Within GW (G₀W₀@PBEsol), PdSnZr (F-43m) (+2% (111) biaxial strain) is found to have a calculated smallest direct gap of 1.404 eV.
Ba2CdO6Sb (Fm-3m) was studied in vdW-DF2, where its density of states within about 0.2 eV of the Fermi level equals 1.052 states/eV per atom, its shear modulus (Hill average) equals 42.49 GPa, its Young's modulus (Hill average) equals 110.5 GPa, its elastic constant C11 equals 156.2 GPa, its elastic constant C12 equals 60.25 GPa and its elastic constant C44 equals 39.17 GPa.
Within PET-OMat-S (machine-learned potential), BGaNSb (P3m1) is found to have a formation energy of 0.11 eV/atom.
Within optB88-vdW, C3MoSi2 (P6_3mc) is found to have a formation energy of 0.07 eV/atom.